Crystal  Symmetry  Case  Functional  Surface formation energy [J/m^2]
orthorhombic Na2CdCl4(010) slab  Pbam  5.9 Å film  BLYP  0.16
orthorhombic TiNbO4(100) slab  Cmmm  13.2 Å film  GGA-PBEsol  0.74